Calculated properties

We ran HSE06+D3 on germyl chloride (space group #36) (P = 3 GPa) and found that its calculated smallest direct gap is 6.077 eV.
When KNaCeCl<sub>6</sub> (space group #8) is calculated with r2SCAN meta-GGA, the calculated smallest direct gap is 1.964 eV.
When OsSbP (space group Pmn21) is calculated with mTASK, the calculated smallest direct gap is 1.310 eV.
We ran r2SCAN meta-GGA on MgZn<sub>3</sub>Hg<sub>2</sub>S<sub>2</sub>Se<sub>4</sub> (space group #8) and found that its calculated smallest direct gap is 0.965 eV.